First-principles data

tetragonal SnNi9Ge2 [P4/mmm, no. 123] by r²SCAN => magnetisation 0.037 T, spin polarisation at Fermi level -50 %
monoclinic Pt2Ca2Si [C2/c, no. 15] by r²SCAN => permittivity at 633 nm (ε1) 0.63, permittivity at 633 nm (ε2) 14
Cs2TcBr5Cl [I4mm] by r²SCAN+rVV10 shifted to the HSE06 gap => refractive index at long wavelengths 2.01, electronic permittivity 4.04, refractive index at 589 nm 2.13, birefringence at long wavelengths 0.050, birefringence at 589 nm 0.077, Abbe number 8.7
orthorhombic PdCa5 [Pmma, no. 51] by r²SCAN => volume 36 Å³/atom
orthorhombic EuBaLiO3 [Cmcm, no. 63] by r²SCAN => magnetisation 0.77 T
orthorhombic Ga2Ni2Sr [Fddd, no. 70] by r²SCAN => bulk modulus 75 GPa
Rh6AuZn5 [Immm] by r²SCAN => electrons per atom (filled shells, Rh 4d) 8.6, band centre from the Fermi level (filled shells, Rh 4d) -2.02 eV, electrons per atom (filled shells, Au 5d) 9.6, band centre from the Fermi level (filled shells, Au 5d) -4.82 eV, electrons per atom (filled shells, Zn 3d) 10, band centre from the Fermi level (filled shells, Zn 3d) -6.78 eV
monoclinic Au2Cu3La2 [C2/m, no. 12] by r²SCAN => shear modulus 25.0 GPa, Young's modulus 67.8 GPa, Poisson ratio 0.36, density 9.61 g/cm³, hydrostatic bulk modulus 77.7 GPa, universal anisotropy index 0.62
tetragonal Al5Ni2Y [I4/mmm, no. 139] by r²SCAN => permittivity at 633 nm (ε1) 0.91, permittivity at 633 nm (ε2) 17
tetragonal Nb2CeCaO8 [I-4, no. 82] by r²SCAN + spin-orbit coupling => valence spin splitting 23 meV, conduction spin splitting 45 meV
triclinic C14H14B2N2O12Pt [P-1, no. 2] by r²SCAN+rVV10 => mean Bader charge (N) -1.38 e, mean Bader charge (H) 0.34 e, mean Bader charge (Pt) 0.94 e, mean Bader charge (B) 2.32 e, mean Bader charge (C) 0.55 e, mean Bader charge (O) -1.27 e
tetragonal Al9Ga2Zn [P4/mmm, no. 123] by r²SCAN => colour CIELAB (L*) 96, colour CIELAB (a*) 0.00, colour CIELAB (b*) -1, colour CIELAB (C*) 1
barium monoferrite (Fe2BaS4) by r²SCAN shifted to the HSE06 gap => refractive index at 589 nm (across c) 2.81, refractive index at 589 nm (along c) 3.23
Ca(N3)2·2H2O [P21/c] by r²SCAN+rVV10 => mean electron mass 6.10 m_e
orthorhombic Au10Pt2Ca [Fmmm, no. 69] by r²SCAN => unscreened plasma energy of free electrons 4.77 eV, least unscreened plasma energy over polarisations 4.05 eV, plasmonic quality −ε1/ε2 at 633 nm 0.36, sunlight absorbed by an opaque piece 37 %, daylight through a 10 nm film 27 %, width of hyperbolic range 0.00 eV
rhombohedral MnBi3Ag3Se8 [R-3m, no. 166] by r²SCAN+rVV10 => site moments (Mn) 3.81 μB
tetragonal ZnAg7Ca2 [P-4m2, no. 115] by r²SCAN => mean Bader charge (Ca) 1.43 e, mean Bader charge (Ag) -0.43 e, mean Bader charge (Zn) 0.17 e
cubic ScCuRb2Cl6 [Fm-3m, no. 225] by r²SCAN+rVV10 => volume 25 Å³/atom
C32H24N2O8Rh2 [C2/m] by r²SCAN+rVV10 => calculated band gap 1.7 eV
rhombohedral NpIn2NaBr6 [R3, no. 146] by r²SCAN+rVV10 => electron density of states mass 18 m_e, effective density of conduction states at 300 K 1.8e+21 per cm³, distance to the next conduction band of its spin 0.08 eV, distance to the conduction bottom of the other spin 0.68 eV, hole mass 38 m_e, hole density of states mass 9.5 m_e
MgPt4P6 [C2/c] by r²SCAN => states at Fermi level with spin-orbit coupling 0.07 per eV per atom, cohesive energy with spin-orbit coupling 4.64 eV/atom
Mn2As3 [C2/m] by r²SCAN => nearest neighbours (As–As) 2.44 Å, nearest neighbours (Mn–As) 2.47 Å
hexagonal V12P7 [P-6, no. 174] by r²SCAN => unscreened plasma energy of free electrons 1.37 eV, least unscreened plasma energy over polarisations 1.14 eV, lowest plasmon 22.02 eV, plasmonic quality −ε1/ε2 at 633 nm 0.12, sunlight absorbed by an opaque piece 38 %, daylight through a 10 nm film 19 %
LiCr3O8 [C2/m] by r²SCAN+U => Curie Weiss temperature 6.4 K